PBEsol ΔSCF on HSE06 geometries run on Si(001) with an overlayer of SiO2, Si atom (bonded to 3 O at 1.61 to 1.63 Å and 1 S at 2.12 Å; bonded to the added S; 3.2 Å into the amorphous SiO2 from the interface) at a Si dangling bond (backed by three O) with added SH (charge 0; 3.3 Å into the amorphous SiO2 from the interface) in a stack (remark: atoms' shifts narrowly missed their lab check; one small model of the interface; the frozen core made Si's shifts 12% too large in test molecules; includes this model's interface dipole) finished: Si 2p binding energy minus its mean over interior atoms of the silicon without the defect = 3.47 eV, Si 2p binding energy shift due to initial-state effects, relative to the line averaged over the silicon interior before the defect is introduced = 1.58 eV, Si 2p final-state shift, referenced to the mean peak position in the interior of the pristine Si = 1.89 eV
r2SCAN ΔSCF on HSE06 geometries run on SiO2 on the polar faces of 4H-SiC (model 3), Si atom (bonded to 4 C at 1.85 to 1.90 Å; 1.8 Å from the defect's centre; 1.3 Å into the 4H-SiC from the interface at the C face (000-1) of 4H-SiC) at a C dangling bond (backed by three Si) (charge 0; spin moment 1 μB; 0.9 Å into the 4H-SiC from the interface at the C face (000-1) of 4H-SiC) in a stack (remark: atoms' shifts narrowly missed their lab check; one small model of the interface; the mean of any spin-split line; the frozen core made Si's shifts 12% too large in test molecules) finished: ΔBE (Si 2p, same atom, with defect minus without) = -0.08 eV
r2SCAN ΔSCF run on diamond cubic silicon, point defect Os_{Si}, charge 0, atom: Si with 1 Os at 2.32 Å and 3 Si at 2.37 Å, 2.3 Å from the defect (remark: such values missed their lab check; one k-point can split like atoms by about 0.3 eV; the frozen core may make Si's shifts 10 to 20% too large) finished: ΔBE(Si 2p) vs. defect-free bulk = -0.20 eV, initial-state contribution to the Si 2p core-level shift relative to the perfect crystal = -0.18 eV, screening contribution to the Si 2p binding-energy shift with respect to the pristine crystal = -0.02 eV
r2SCAN ΔSCF run on quartz (silica) (P3_221), S_{O}-O_{i}, charge -2, atom: Si with 3 O at 1.65 to 1.67 Å and 1 S at 1.97 Å, 2.0 Å from the defect (remark: such values missed their lab check; the frozen core may make Si's shifts 10 to 20% too large) finished: ΔBE(Si 2p) vs. defect-free bulk = -3.04 eV, initial-state contribution to the Si 2p core-level shift relative to the perfect crystal = -2.50 eV, screening contribution to the Si 2p binding-energy shift with respect to the pristine crystal = -0.54 eV
r2SCAN ΔSCF on HSE06 geometries run on HfO2/nitrided SiO2/Si(001), Si atom (bonded to 4 O at 1.61 to 1.65 Å; 2.0 Å into the amorphous SiO2 from the Si/SiO2 interface at the channel's upper face) in a stack (remark: atoms' shifts narrowly missed their lab check; one small model of the interface; the frozen core made Si's shifts 12% too large in test molecules; includes this model's interface dipole) finished: Si 2p core-electron binding energy shift (ΔCEBE), with the average inside the silicon set to zero = 4.11 eV
HSE06 ΔSCF run on interface model of monoclinic HfO2(001) on a-SiO2, Si atom (bonded to 2 O at 1.67 to 2.00 Å and 1 Si at 2.58 Å; 3.3 Å from the defect's centre; 2.6 Å into the amorphous SiO2 from the interface) at interstitial Hf (charge -2; 1.1 Å into the amorphous SiO2 from the interface) in a stack (remark: atoms' shifts narrowly missed their lab check; one small model of the interface; includes a wider rearrangement of the stack; atoms move off their sites; the frozen core made Si's shifts 12% too large in test molecules) finished: silicon 2p binding energy minus its average over the interior of the amorphous SiO2 lacking the defect = -4.84 eV
PBEsol ΔSCF on HSE06 geometries run on SiO2 on Si3N4 (model 2), Si atom (bonded to 4 O at 1.61 to 1.64 Å; 0.3 Å into the amorphous Si3N4 from the interface) in a stack (remark: atoms' shifts narrowly missed their lab check; one small model of the interface; the frozen core made Si's shifts 12% too large in test molecules) finished: silicon 2p binding energy minus its average over the interior of the amorphous Si3N4 layer = 1.56 eV, initial-state (IS) term of the Si 2p core-level shift (CLS) with the mean line inside the amorphous Si3N4 taken as zero = 0.81 eV, final-state contribution to the Si 2p core-level shift relative to the mean line inside the amorphous Si3N4 = 0.75 eV